Simulation summary

- Ge3SSe5 [P3m1], lattice parameters set to Sn3SSe5 values: rVV10 lowest optical phonon at the zone centre (negative if imaginary) -32.82 cm⁻¹
- Hf3Te2 [I4/mmm]: DFT (r2SCAN) density of states within about 0.2 eV of the Fermi level 0.431 states/eV per atom
- ordered Sn0.375Ge0.625 [I-42m]: DFT-PBEsol volume 21.6 Å³/atom
- In2Ti2O7 [C2/m], -2% biaxial strain in the (001) plane: CAM-B3LYP+SOC calculated band gap 8.02 eV